Calculated properties

1. amorphous InGaZnO4 (cooled at 3 K/ps), O atom (bonded to 2 In, 1 Ga and 1 Zn at 1.97 to 2.27 Å), defect-free, quenched sample 1: r²SCAN (remark: such values missed their lab check; a learned potential made the glass) ¹⁷O C_Q -1.80 MHz, EFG asymmetry parameter η 0.89